DFT results

| Formula | Symmetry | Method | Mixing energy relative to Fe and Mn in the Fm-3m structure [meV atom⁻¹] |
|---|---|---|---|
| Mn3Fe | Pm-3m, cubic | MEAM (force field) | -15.19 |